## BaTiO3 (Amm2), +3% biaxial strain in the (001) plane
MACE-MPA-0 (machine-learned potential) results
energy relative to the unstrained cell: 20.80 meV/atom
mean in-plane stress, positive in tension: 7.670 GPa